DFT results

Calculations on tetrakis(dimethylamido)hafnium adsorbed on a full inhibitor layer of HCOOH (bound by HCOOH + OH* → CHO2* + H2O; 6.7 per nm²), less one molecule per cell, on amorphous HfO2 with 6.7 OH/nm² (1.19 nm² cell, gas at 10 Pa) with transition-state theory on optB88-vdW//r2SCAN+rVV10 (remark: not checked against measurements; one patch of a glass that a learned potential made; with estimated vibrations) yield a log10 of the fractional coverage of physisorbed or chemisorbed intact molecules in equilibrium with the gas at 250 °C, not counting reactions of -7.2. With transition-state theory on r2SCAN+rVV10, we obtain for tris(cyclopentadienyl)lanthanum adsorbed on clean TiN(100) surface (1.16 nm² cell, gas at 10 Pa) (remark: not checked against measurements) a log10 of the fractional coverage of physisorbed or chemisorbed intact molecules in equilibrium with the gas at 250 °C, not counting reactions of -2.8. With transition-state theory on optB88-vdW//r2SCAN+rVV10, we obtain for tricarbonyl(cycloheptatriene)molybdenum adsorbed on a full inhibitor layer of ethanol (bound by EtOH → C2H5O* + ½ H2; 6.7 per nm²), less one molecule per cell, on clean W(110) surface (1.48 nm² cell, gas at 10 Pa) (remark: not checked against measurements; it binds more strongly between the inhibitors; rates may be too high at low temperature; the reference layer relaxed to a lower form; with estimated vibrations) a log10 of the fractional coverage of physisorbed or chemisorbed intact molecules in equilibrium with the gas at 250 °C, not counting reactions of -9.9. With transition-state theory on optB88-vdW//r2SCAN+rVV10, we obtain for HfCl4 adsorbed on a full inhibitor layer of pyridine (bound by pyridine → C5H4N* + ½ H2; 5.2 per nm²) on clean c-TaN(100), distorted (1.54 nm² cell, gas at 10 Pa) (remark: not checked against measurements; its electronic state is in doubt; the ideal slab's distortion is peculiar to this cell; the reference layer relaxed to a lower form; with estimated vibrations) a log10 of the fractional coverage of physisorbed or chemisorbed intact molecules in equilibrium with the gas at 250 °C, not counting reactions of -8.7. With transition-state theory on rev-vdW-DF2//r2SCAN+rVV10, we obtain for H2 adsorbed on AlN(0001), with NH2 on three in four of the top Al atoms and NH3 on the rest, carrying the product of Mo(MeCp)(CO)2(NO) → Mo(MeCp)(CO)(NO)* + CO (1.00 nm² cell, gas at 10 Pa) (remark: not checked against measurements; the polar slab has an unscreened field) a log10 of the fractional coverage of physisorbed or chemisorbed intact molecules in equilibrium with the gas at 250 °C, not counting reactions of -7.1. With transition-state theory on HSE06-D3(BJ)//r2SCAN+rVV10, we obtain for Mo(CO)6 adsorbed on α-cristobalite SiO2(101) with a surface Si-H density of 4.9 nm⁻² (1.63 nm² cell, gas at 10 Pa) (remark: not checked against measurements) a log10 of the fractional coverage of physisorbed or chemisorbed intact molecules in equilibrium with the gas at 250 °C, not counting reactions of -8.5. Calculations on bis(ethylcyclopentadienyl)ruthenium adsorbed on a full inhibitor layer of (dimethylamino)trimethylsilane (bound by SiMe3(NMe2) → SiC3H9* + C2H6N*; 1.1 per nm²), less one molecule per cell, on Mo(110) with a (2×1) array of threefold-coordinated O adatoms at a coverage of 0.5 ML (1.82 nm² cell, gas at 10 Pa) with transition-state theory on rev-vdW-DF2//r2SCAN+rVV10 (remark: not checked against measurements; with estimated vibrations) yield a log10 of the fractional coverage of physisorbed or chemisorbed intact molecules in equilibrium with the gas at 250 °C, not counting reactions of -5.8. Calculations on HfCl4 adsorbed on a full inhibitor layer of butanoic acid (bound by nPrCOOH → C4H7O2* + ½ H2; 6.1 per nm²), less one molecule per cell, on bare Cu(111) (1.48 nm² cell, gas at 10 Pa) with transition-state theory on optB88-vdW//r2SCAN+rVV10 (remark: not checked against measurements; it binds more strongly between the inhibitors; rates may be too high at low temperature; with estimated vibrations) yield a log10 of the fractional coverage of physisorbed or chemisorbed intact molecules in equilibrium with the gas at 250 °C, not counting reactions of -9.0. Calculations on MoOCl4 adsorbed on Si0.5Ge0.5(100) whose mixed Si-Ge dimers bear OH on Si and H on Ge, on alternating sides of the row (1.22 nm² cell, gas at 10 Pa) with transition-state theory on r2SCAN+rVV10 (remark: not checked against measurements; an electron probably moves on adsorption; one random arrangement of the alloy) yield a log10 of the fractional coverage of physisorbed or chemisorbed intact molecules in equilibrium with the gas at 250 °C, not counting reactions of 0.0. Calculations on dicarbonyl(methylcyclopentadienyl)(nitrosyl)molybdenum adsorbed on amorphous WO3 slab with a surface OH density of 4.1 per nm², modeling the native oxide on tungsten (1.46 nm² cell, gas at 10 Pa) with transition-state theory on optB88-vdW//r2SCAN+rVV10 (remark: not checked against measurements; one patch of a glass that a learned potential made) yield a log10 of the fractional coverage of physisorbed or chemisorbed intact molecules in equilibrium with the gas at 250 °C, not counting reactions of -5.3. Calculations on bis(ethylcyclopentadienyl)ruthenium adsorbed on a full inhibitor layer of octylphosphonic acid (bound by OctPO3H2 → PC8H18O3* + ½ H2; 5.7 per nm²) on clean Ru(0001) surface (1.57 nm² cell, gas at 10 Pa) with transition-state theory on r2SCAN+rVV10 (remark: not checked against measurements; with estimated vibrations) yield a log10 of the fractional coverage of physisorbed or chemisorbed intact molecules in equilibrium with the gas at 250 °C, not counting reactions of -10.7. Calculations on H2 adsorbed on amorphous Si3N4 with 4.3 NH2 and 4.3 NH per nm², carrying the product of N-H* + Ru(acac)3 → N-Ru(acac)2* + Hacac (2.33 nm² cell, gas at 10 Pa) with transition-state theory on optB88-vdW//r2SCAN+rVV10 (remark: not checked against measurements; one patch of a glass that a learned potential made; the slab has a lower form) yield a log10 of the fractional coverage of physisorbed or chemisorbed intact molecules in equilibrium with the gas at 250 °C, not counting reactions of -7.4.